Crystal	System	Theory	Remark	Result
Ir(111), with a quarter layer of O in fcc hollows (2×2)	W atom (bonded to O and 4 Cl, and to O of the surface) of intact adsorbed WOCl4, coverage 0.98 per nm²	r2SCAN ΔSCF on r2SCAN+rVV10 geometries	not checked against measurements; partly dissociated, with a bond stretched by over 18%; at best metastable, as a reacted form is lower; a bond of the surface opens; less sure for a transition metal in a compound	core-level W 4f7/2 binding-energy shift (relative to W bonded to O and 4 Cl in gaseous WOCl4, after adding the adsorbate-free surface's work function) -3.60 eV; initial-state part of the W 4f7/2 shift (relative to W bonded to O and 4 Cl in gaseous WOCl4, after adding the adsorbate-free surface's work function) -1.13 eV; final-state (screening) part of the W 4f7/2 shift (relative to W bonded to O and 4 Cl in gaseous WOCl4, after adding the adsorbate-free surface's work function) -2.47 eV
bare Pd(111)	W atom (in Cl4W; bonded to 4 Cl, and to 4 Pd of the surface) of the adsorbed product of the step WCl5 → WCl4* + Cl*, coverage 0.95 per nm²	PBEsol ΔSCF on r2SCAN+rVV10 geometries	not checked against measurements; the product may have lower forms; less sure for a transition metal in a compound	core-level W 4f7/2 binding-energy shift (relative to W bonded to 6 F in gaseous WF6, after adding the adsorbate-free surface's work function) -7.17 eV
bare TiN(100) surface	W atom (bonded to O and 4 Cl, and to N of the surface) of intact adsorbed WOCl4, coverage 0.86 × 10¹⁴ cm⁻²	RPBE ΔSCF on r2SCAN+rVV10 geometries	not checked against measurements; less sure for a transition metal in a compound	core-level W 4f7/2 binding-energy shift (relative to W bonded to O and 4 Cl in gaseous WOCl4, after adding the adsorbate-free surface's work function) -6.89 eV